Computed values

Q: What does MACE-MPA-0+D3(BJ) (machine-learned potential) give for ordered MoS$_{0.5}$SeTe$_{0.5}$ (P3m1, No. 156) ([11$\bar{2}$0]–[0001] shear strain: +4.5%) (remark: without LO-TO splitting)?
A: The highest zone-center phonon frequency is 413 cm-1.

Task: estimate the DFT (PBEsol) result for ZnS (P6$_3$mc, No. 186) (+4.5% (0001) biaxial strain).
Answer: lattice constant a 3.957 Å, lattice constant c 42.12 Å, density 3.967 g/cm³, mean distance to the nearest neighbour 2.328 Å, shortest distance from Zn to its first shell of neighbours 2.327 Å and longest distance from Zn to its first shell of neighbours 2.386 Å
Measurements on unstrained ZnS (phase not stated) find a density of 4.1 g/cm³.